## clean (0001) surface of ruthenium, reaction C2H3O2* + H2 → AcOH + H* at a full inhibitor layer of acetic acid (bound by AcOH → C2H3O2* + ½ H2; 7.6 per nm²), in-plane cell area 1.57 nm², pressure of the gas 10 Pa
transition-state theory on r2SCAN+rVV10 results
remark: this method missed its lab check on layers' densities and losses
log10 of the reverse rate constant in s⁻¹ (250 °C): 8.6
Arrhenius activation energy of desorption of the gaseous product (250 °C): 1.02 eV
log10 of the prefactor of desorption of the gaseous product in s⁻¹ (250 °C): 19.2
log10 of the rate constant of desorption of the gaseous product in s⁻¹ (250 °C): 9.5
log10 of the reaction probability per collision (250 °C): -15.2

## pristine (100) surface of TiN, reaction Ru(dmbd)(CO)3 → Ru(dmbd)(CO)2* + CO* (Ru(dmbd)(CO)3 = tricarbonyl(2,3-dimethylbutadiene)ruthenium) at a full inhibitor layer of acetylacetone (enol) (bound by Hacac → C5H7O2* + ½ H2; 3.4 per nm²), less one molecule per cell,, in-plane cell area 1.78 nm², pressure of the gas 10 Pa
transition-state theory on optB88-vdW//r2SCAN+rVV10 results
remark: not checked against measurements; with estimated vibrations
log10 of the reverse rate constant in s⁻¹ (250 °C): 3.8

## amorphous HfO2 with 6.7 OH per nm², reaction O-H* + Hf(NEtMe)4 → O-Hf(NEtMe)3* + HNEtMe (Hf(NEtMe)4 = tetrakis(ethylmethylamido)hafnium) at a full inhibitor layer of bis(dimethylamino)dimethylsilane (bound by SiMe2(NMe2)2 + H* → SiC4H12N* + C2H7N; 1.7 per nm²), less one molecule per cell,, 1.19 nm² cell, gas at 10 Pa
transition-state theory on r2SCAN+rVV10 results
remark: not checked against measurements; one patch of a glass that a learned potential made; other bonds change too; with estimated vibrations
log10 of the reverse rate constant in s⁻¹ (250 °C): 13.0
log10 of the reaction probability per collision (250 °C): 0.0

## clean (111) surface of copper, reaction HfCl4 → HfCl3* + Cl* at a full inhibitor layer of 2,2,6,6-tetramethyl-3,5-heptanedione (enol) (bound by Hthd → C11H19O2* + ½ H2; 1.3 per nm²), in-plane cell area 1.48 nm², pressure of the gas 10 Pa
transition-state theory on r2SCAN+rVV10 results
remark: not checked against measurements; an unconfirmed saddle; includes a rearrangement of the surface; the inhibitors move aside, over an unknown barrier; with estimated vibrations
log10 of the reverse rate constant in s⁻¹ (250 °C): 8.7
log10 of the reaction probability per collision (250 °C): 0.0

## amorphous Al2O3 with 7.2 OH/nm², reaction C6H4N3* + H* → benzotriazole at a full inhibitor layer of benzotriazole (bound by benzotriazole + OH* → C6H4N3* + H2O; 3.6 per nm²), 1.11 nm² supercell
transition-state theory on r2SCAN+rVV10 results
remark: this method missed its lab check on layers' densities and losses; one patch of a glass that a learned potential made; other bonds change too; the slab has a lower form
log10 of the reverse rate constant in s⁻¹ (250 °C): 11.8
Arrhenius activation energy of desorption of the gaseous product (250 °C): 1.53 eV
log10 of the prefactor of desorption of the gaseous product in s⁻¹ (250 °C): 17.7
log10 of the rate constant of desorption of the gaseous product in s⁻¹ (250 °C): 3.0

## amorphous Ta2O5 with 4.7 OH/nm², reaction pyridine → C5H5N(H)* (in which the surface's O-H bond parts, with what it took from the surface in brackets), in-plane cell area 1.27 nm², pressure of the gas 10 Pa
transition-state theory on rev-vdW-DF2//r2SCAN+rVV10 results
remark: this method missed its lab check on sticking probabilities; from a constrained structure, not a true saddle; one patch of a glass that a learned potential made; the product isn't quite the equation's; the slab has a lower form; with estimated vibrations
log10 of the reverse rate constant in s⁻¹ (250 °C): 12.3

## bare W(110), reaction MoO2(acac)2 → C10H13MoO6* + H* (by C-H scission; MoO2(acac)2 = bis(acetylacetonato)dioxomolybdenum), 1.48 nm² cell, gas at 10 Pa
transition-state theory on optB88-vdW//r2SCAN+rVV10 results
remark: r2SCAN+rVV10 missed its lab check on sticking probabilities; other bonds change too
log10 of the reverse rate constant in s⁻¹ (250 °C): 4.0
log10 of the reaction probability per collision (250 °C): 0.0

## clean (110) surface of molybdenum, reaction MoO2Cl2 → MoO2Cl* + Cl* at a full inhibitor layer of butylphosphonic acid (bound by BuPO3H2 → PC4H10O3* + ½ H2; 5.9 per nm²), less one molecule per cell,, in-plane cell area 1.54 nm², pressure of the gas 10 Pa
transition-state theory on optB88-vdW//r2SCAN+rVV10 results
remark: not checked against measurements; from a constrained structure, not a true saddle; other bonds change too; the reference layer relaxed to a lower form; the top may be a constrained point on the way into the layer; with estimated vibrations
log10 of the reverse rate constant in s⁻¹ (400 °C): 2.5

## bare C54-TiSi2(001), reaction hexyne → C6H9* + H* (by C-H scission; hexyne = 3-hexyne), 1.57 nm² cell, gas at 10 Pa
transition-state theory on r2SCAN+rVV10 results
remark: this method missed its lab check on sticking probabilities; the slab has a lower form
log10 of the reverse rate constant in s⁻¹ (250 °C): 9.9
log10 of the reaction probability per collision (250 °C): 0.0

## amorphous Si3N4 with 4.3 NH2 and 4.3 NH per nm², reaction N-H* + TiI4 → N-TiI3* + HI, 1.16 nm² cell, gas at 10 Pa
transition-state theory on optB88-vdW//r2SCAN+rVV10 results
remark: r2SCAN+rVV10 missed its lab check on sticking probabilities; its edge-sharing tetrahedra may be unusually reactive; one patch of a glass that a learned potential made; other bonds change too; the adsorbed by-product has given its proton to another atom; the slab has a lower form
log10 of the reverse rate constant in s⁻¹ (250 °C): 5.6

## clean (111) surface of platinum, reaction MoO2Cl2 → MoO2Cl* + Cl* at a full inhibitor layer of (dimethylamino)trimethylsilane (bound by SiMe3(NMe2) → SiC5H14N* + ½ H2; 1.8 per nm²), less one molecule per cell,, in-plane cell area 1.67 nm², pressure of the gas 10 Pa
transition-state theory on rev-vdW-DF2//r2SCAN+rVV10 results
remark: not checked against measurements; an unconfirmed saddle; with estimated vibrations
log10 of the reverse rate constant in s⁻¹ (400 °C): 11.5
log10 of the forward rate per site in s⁻¹, ignoring the reverse reaction (400 °C): 4.2